Computed values

a free-standing HfO2 slab (parent phase: polar orthorhombic Pca21, orientation: (100), cation layers: 6) (c is the polar axis, 1×2 cell, bare, 1 Al substituting Hf plus 1 F substituting O per 51 Å² cell, in the second cation layer) was studied in r2SCAN+rVV10 (remark: not checked against measurements; includes a lasting rearrangement of the host), where its E_sol(Al) per Al, corundum and HF absorbed, monoclinic HfO2 and H2O expelled equals -0.650 eV per Al and its doping-induced change in the vacuum level difference (dopant-side surface minus opposite surface) equals 0.40 eV.

a free-standing (001) film of 6 cation layers cut from monoclinic (P21/c) ZrO2 (2×1 cell, bare, doped with 1 Al for Zr and 1 F for O per 54 Å² cell, dopants in the middle layers) was studied in PBEsol on r2SCAN+rVV10 geometries (remark: not checked against measurements), where its E_sol(Al) per Al, corundum and HF absorbed, monoclinic ZrO2 and H2O expelled equals 0.284 eV per Al and its absolute value of the change in the vacuum potential jump on dopant incorporation equals 0.10 eV.